DFT results

Formula; Space group; Case; Method; Average outward breathing displacement of the defect's nearest neighbours [Å]; Largest host-atom relaxation distance [Å]
CrNi3Te4; P-43m; neutral Ni-on-Cr antisite, 32-atom cell; PBEsol; -0.014; 0.029
ordered In0.5Ga0.5N; No. 9; neutral indium on the gallium site (InGa) (site 1 of 2), 32-atom supercell; r2SCAN; 0.155; 0.175
EuSeO3Cl; No. 62; neutral selenium on the chlorine site (SeCl), 24-atom supercell; PBEsol; 0.088; 0.117
Ba4Sr5Ir; No. 139; neutral vacant strontium site (VSr) (14-fold site), 30-atom supercell; r2SCAN; -1.013; 1.613
ScTi3As2; No. 107; neutral vacant scandium site (VSc), 30-atom supercell; r2SCAN; -0.033; 0.051
Zr4InN2; No. 63; neutral vacant nitrogen site (VN), 28-atom supercell; r2SCAN; 0.079; 0.145
Rb2GeCl4Br2; No. 139; neutral vacant chlorine site (VCl), 36-atom supercell; r2SCAN; 0.122; 0.162
Al2TaNbO8; No. 8; neutral vacant oxygen site (VO) (site 7 of 8), 36-atom supercell; HSE06; 0.010; 0.058